* Mg3Nb6O11 in P-3m1, no. 164: r²SCAN+U ΔHf -2.77 eV/atom
* phenacite-type germanium nitride: r2SCAN ΔHf -0.14 eV/atom; vs experimental value: Ge3N4 (phase not stated): formation enthalpy -61.9 kJ/mol, or -0.0917 eV/atom (298 K)
* AlZn in R-3m, no. 166: r²SCAN+D4 ΔHf 0.02 eV/atom
* CuO9Se3Sr2 in P-1, no. 2: r²SCAN+U ΔHf -1.73 eV/atom
* SrAl2Si2O8 (strontium aluminosilicate) in C2/c, no. 15: r2SCAN ΔHf -3.26 eV/atom
* CuAu-ordered GaInSb2 in P-4m2, no. 115: HSEsol ΔHf -0.20 eV/atom
* cadmium thiogallate (CdGa2S4): r2SCAN ΔHf -0.84 eV/atom
* CoLa4Sn in F-43m, no. 216: r2SCAN ΔHf -0.28 eV/atom
* AgCdInSe3 in Cm, no. 8: r²SCAN+rVV10 ΔHf -0.56 eV/atom
* AlSiCN in P3m1: HSE06 ΔHf -0.86 eV/atom
* FeO5SbSr in C2/c, no. 15: r2SCAN ΔHf -2.12 eV/atom
* AuPb2Sn in I-42m, no. 121: r²SCAN+rVV10 ΔHf -0.05 eV/atom
* BiInO8Ta2 in P-1, no. 2: r2SCAN ΔHf -2.50 eV/atom
* AsCdP in I2_12_12_1, no. 24: r2SCAN ΔHf -0.15 eV/atom
* Re2SSe3 in P-1, no. 2: r²SCAN+rVV10 ΔHf -0.52 eV/atom
* Ta7W5 in Cmmm, no. 65: r2SCAN ΔHf -0.07 eV/atom
* Ag11Sr3 in Immm, no. 71: PBEsol ΔHf -0.18 eV/atom
* Se2Ta2Te in P2_1/m, no. 11: r²SCAN+rVV10 ΔHf -0.73 eV/atom
* O6RuSr4 in R-3c, no. 167: r2SCAN ΔHf -2.59 eV/atom
* zircon-type CrErO4: r²SCAN+U ΔHf -2.82 eV/atom
* W2CoB2 in Immm: r2SCAN ΔHf -0.42 eV/atom
* Ca3Se4Sn in R-3m, no. 166: optB86b-vdW ΔHf -1.68 eV/atom
* Zr3Si2 in P4/mbm: rev-vdW-DF2 ΔHf -0.90 eV/atom; vs experimental value: formation enthalpy -92 kcal/mol, or -0.798 eV/atom (tetragonal)
* Fe5(PO4)4 in P-1: r²SCAN+U ΔHf -2.14 eV/atom